We ran DFT-PBE on a sheet of Pt2S3Se (remark: doubtful) and found that its electron affinity (EA) is 4.38 eV.
We ran DFT-PBE on a sheet of Si2AsP (remark: doubtful) and found that its electron affinity (EA) is 3.86 eV.